crystal & space group & case & method & remark & result & experimental value \\
\hline
orthorhombic MnNb$_{5}$ & Cmmm, No. 65 & - & HSE06 hybrid DFT & - & ΔH$_{f}$ 0.3 eV/atom & - \\
hexagonal BiSF & P6$_{3}$mc, No. 186 & - & DFT (PBEsol) & without LO-TO splitting & maximum zone-center phonon frequency (no LO-TO splitting) 275 cm⁻¹ & - \\
rhombohedral Al$_{3}$PtTa$_{2}$ & R$\bar{3}$m, No. 166 & - & r2SCAN meta-GGA & - & softest optical mode frequency at q = 0 (negative if unstable) 93.59 cm⁻¹ & - \\
trigonal Mg$_{2}$CaSb$_{2}$ & P$\bar{3}$m1, No. 164 & - & r2SCAN meta-GGA & - & ΔH$_{f}$ -0.9 eV/atom & - \\
tetragonal Zn$_{2}$HgCdSe$_{4}$ & P$\bar{4}$2m, No. 111 & sheared by +1.5% between the [110] and [001] axes & r2SCAN meta-GGA & - & strain energy E$_{s}$ 0.514 meV atom⁻¹; τ 0.426 GPa & - \\
Ba2Pd2SiGe5 & Amm2 & - & DFT (PBEsol) & - & a 6.384 Å; b-axis length 6.395 Å; c-axis length 10.18 Å; crystal density 7.022 g/cm^3; mean NN distance 2.678 Å; shortest Pd–neighbor distance in the first coordination shell 2.464 Å & - \\
tetragonal ZnLuAsO & P4/nmm, No. 129 & - & DFT (PBEsol) & - & orientationally averaged effective hole mass (harmonic average) 0.335 m0; Hill-averaged shear modulus G$_{H}$ 39.01 GPa; Young's modulus (Voigt–Reuss–Hill average) 101.6 GPa; elastic constant C$_{11}$ 199.8 GPa; elastic constant C$_{12}$ 41.41 GPa & - \\
monoclinic AlGaB$_{2}$As$_{3}$P & Pm, No. 6 & - & DFT (PBEsol) & - & orientationally averaged effective hole mass (harmonic average) 0.210 m0; Hill-averaged shear modulus G$_{H}$ 65.75 GPa; Young's modulus (Voigt–Reuss–Hill average) 160.5 GPa; largest normal-mode wavenumber at the simulation cell's Brillouin-zone center 676.2 cm⁻¹; enthalpy of mixing ΔH$_{mix}$ from the Pm end members GaAlB$_{2}$P$_{4}$ and GaAlB$_{2}$As$_{4}$ -28.04 meV atom⁻¹; ν$_{VRH}$ 0.221 & - \\
rhombohedral In$_{2}$AgSr & R3m, No. 160 & - & HSE06 hybrid DFT & - & density of states within about 0.2 eV of the Fermi energy 0.333 states/eV per atom; average Fermi velocity 8.414 10⁵ m/s & - \\
Zr6CoIn2 & P-62m & - & HSE06 hybrid DFT & - & compression modulus 107 GPa & - \\
orthorhombic SnO$_{2}$ & Pnma, No. 62 & in the TiO$_{2}$ lattice & HSE06 hybrid DFT & - & calculated smallest valence-to-conduction band gap at the same k-point 4.041 eV & unstrained SnO2 (rutile, P42/mnm): band gap 3.5 eV \\
orthorhombic Zr$_{2}$LuY$_{3}$P$_{6}$ & Amm2, No. 38 & - & DFT (PBEsol) & doubtful: it relaxed to a cell whose proportions differ from the given one's by over 8% & polycrystalline P-wave velocity 6.105 km/s; v$_{t}$ (polycrystal) 3.633 km/s; Debye temperature from elastic constants 440.3 K & - \\
B20 MnSi & P2$_{1}$3, No. 198 & - & HSE06 hybrid DFT & - & density of states within about 0.2 eV of the Fermi energy 0.323 states/eV per atom; electron spin polarization in an energy window around E$_{F}$ -24.66 %; highest spin moment of any atom 3.018 Bohr magnetons & ordered moment 0.4 μB (B20, for Mn, approximate, helical ordered state) \\
tetragonal Ga$_{4}$P$_{2}$AsSb & P$\bar{4}$2m, No. 111 & - & PET-OMAD-S (machine-learned potential) & - & elastic constant C$_{44}$ 49.66 GPa; ν$_{VRH}$ 0.255; Vickers hardness predicted by an empirical model 5.841 GPa; polycrystalline P-wave velocity 4.889 km/s; v$_{t}$ (polycrystal) 2.804 km/s; Debye temperature from elastic constants 327.6 K & - \\
rhombohedral MnCaF$_{6}$ & R$\bar{3}$, No. 148 & (0001) in-plane biaxial strain of +1% & HISS & - & calculated energy gap 6.8 eV & - \\
orthorhombic Al$_{3}$InN$_{3}$P & Amm2, No. 38 & - & DFT (PBEsol) & - & crystal density 4.079 g/cm^3; mean NN distance 2.026 Å; a 3.289 Å; b-axis length 6.989 Å; c-axis length 9.520 Å; ⟨d⟩ from the In site to its 4 NNs 2.251 Å & - \\
orthorhombic BeCdSSe & Pmn2$_{1}$, No. 31 & - & r2SCAN+D3(BJ)-ATM & doubtful: it includes the strain energy of another functional's geometry & ΔH$_{f}$ -0.9 eV/atom & - \\
trigonal SnHf$_{3}$Se$_{5}$Te$_{3}$ & P3m1, No. 156 & - & r2SCAN+rVV10 & - & softest optical mode frequency at q = 0 (negative if unstable) 12.72 cm⁻¹ & - \\
tetragonal Au$_{4}$Ta & I4/m, No. 87 & - & r2SCAN+rVV10 & - & atomic volume 17 Å³ per atom & - \\
V3Mo2 & R-3m & - & DFT (PBEsol) & - & elastic constant C$_{33}$ 289.3 GPa; elastic constant C$_{44}$ 99.78 GPa; Drude ħω_p (rms average over x, y and z) 5.842 eV; ω$_{p}$ ∥ c 5.942 eV; (ρλ)_avg over directions 7.412 10⁻¹⁶ Ω m²; bulk resistivity × MFP, basal plane 7.155 10⁻¹⁶ Ω m² & - \\
Mg2Au3Zn3 & Amm2 & on the lattice of Mg2Ir3Zn3 & HSE06 hybrid DFT & - & calculated energy gap 0.0 eV & - \\
tetragonal SnPt$_{2}$Co & P4/mmm, No. 123 & in the RhPt$_{2}$Sn lattice & DFT-LDA & - & density of states within about 0.2 eV of the Fermi energy 0.861 states/eV per atom; average Fermi velocity 1.860 10⁵ m/s; electron spin polarization in an energy window around E$_{F}$ -59.23 %; highest spin moment of any atom 0.924 Bohr magnetons & - \\
BiGeTe2 & R-3m & - & vdW-DF2 & - & softest optical mode frequency at q = 0 (negative if unstable) -44.03 cm⁻¹ & - \\
chalcopyrite CdGeAs$_{2}$ & - & uniaxial [110] strain of +1.5% & MACE-MPA-0+D3(BJ) (machine-learned potential) & - & strain energy E$_{s}$ 0.929 meV atom⁻¹; axial stress under uniaxial loading (tensile positive) 0.774 GPa & - \\